SnGeSi14 (Amm2) by GGA-PBE → average electron effective mass 0.28 mₑ
Zn17LuY (R3m) by DFT-LDA (remark: doubtful: it includes the strain energy of another functional's geometry) → E_form -0.2 eV/atom
Ga2NAs (R3m), (11-20) surface, film 7.1 angstroms in thickness by r²SCAN → calculated minimum direct band gap 0.812 eV
TaWMo2 (Fm-3m), (110) surface, 4.5 Å film by GGA-PBEsol → surface energy 3.1 J/m²
ordered Ta0.5Nb0.5N (Imm2), (1 0 0) surface, film 7.3 angstroms in thickness by MACE-MPA-0 (machine-learned potential) → surface energy 2.6 J/m²
HfZrS4 (I-4m2), (100) surface, 5.1 Å film by SCAN → valence band maximum below the vacuum level 6.5 eV
rock-salt RbBr, (1 1 0) surface, film 12.4 angstroms in thickness by GGA-PBE → valence band maximum below the vacuum level 5.4 eV
Al5As4Sb (R3m) by revPBE+D3(BJ) → average electron effective mass 0.33 mₑ